1. (0 0 1)-oriented MoV6W5 surface in Immm, orthorhombic, 12.9 Å film: DFT (PBEsol) calculated band gap 0.00 eV
2. InLa2Pd2 in P4/mbm, tetragonal: r2SCAN meta-GGA calculated band gap 0.00 eV